Simulation summary

mBEEF gives a neutral Pd vacancy (next to 10 Pd and 3 Si) in Pd5Si (space group Cmcm) (36-atom cell) an electronic density of states near the Fermi level (within about 0.4 eV) of 0.668 states/eV per atom.